[HSE06+D3(BJ)] AlSe in R-3m: shear modulus (VRH average) = 21.59 GPa, E_VRH = 54.05 GPa, νH = 0.252
[PET-OMat-S (machine-learned potential)] Mo₂W₂PdPt₇ in Pmm2: shear modulus (VRH average) = 116.7 GPa, E_VRH = 305.1 GPa, highest Γ-point phonon frequency of the simulation cell = 201.1 1/cm, mixing energy relative to MoWPt₄ and MoWPd₄ in the Pmmn structure = -4.284 meV/atom, νH = 0.307, polycrystalline longitudinal sound velocity = 4.788 km/s
[PET-OMat-S (machine-learned potential)] CuCd₂GaTeS₃ in Cm: shear modulus (VRH average) = 22.11 GPa, E_VRH = 58.42 GPa, highest Γ-point phonon frequency of the simulation cell = 300.8 1/cm, mixing energy relative to CuCd₂GaTe₄ and CuCd₂GaS₄ in the I-42m structure = 27.63 meV/atom, νH = 0.321, polycrystalline longitudinal sound velocity = 4.134 km/s
[PET-OMat-S (machine-learned potential)] Ba₄V₂Se₅S₃ in P1: shear modulus (VRH average) = 13.44 GPa, E_VRH = 34.53 GPa, highest Γ-point phonon frequency of the simulation cell = 419.8 1/cm, mixing energy relative to Ba₂VS₄ and Ba₂VSe₄ in the P21/m structure = -8.254 meV/atom, νH = 0.285, polycrystalline longitudinal sound velocity = 3.171 km/s
[PET-OMat-S (machine-learned potential)] Ta₁₀W in C2/m: shear modulus (VRH average) = 38.49 GPa, E_VRH = 108.2 GPa, νH = 0.406, polycrystalline longitudinal sound velocity = 3.815 km/s, shear sound speed (polycrystalline) = 1.519 km/s, Debye characteristic temperature from elastic data = 195.4 K
[PET-OMat-S (machine-learned potential)] YRhZnCd3 in R3m: shear modulus (VRH average) = 25.19 GPa, E_VRH = 68.76 GPa, highest Γ-point phonon frequency of the simulation cell = 260.7 1/cm, mixing energy relative to YRhZn₄ and YRhCd₄ in the F-43m structure = 26.82 meV/atom, νH = 0.365
[Stillinger-Weber (force field)] ordered CdS₀.₈Se₀.₂ in I-4: shear modulus (VRH average) = 39.27 GPa, E_VRH = 96.57 GPa, elastic stiffness constant C11 = 107.5 GPa, elastic stiffness constant C12 = 33.47 GPa, elastic stiffness constant C13 = 37.50 GPa, elastic stiffness constant C33 = 103.5 GPa
[PET-MAD-S 1.6 (machine-learned potential)] IrAlF₆ in R-3: shear modulus (VRH average) = 43.85 GPa, E_VRH = 102.5 GPa, elastic stiffness constant C11 = 99.61 GPa, elastic stiffness constant C12 = -3.20 GPa, elastic stiffness constant C13 = 45.23 GPa, elastic stiffness constant C33 = 122.6 GPa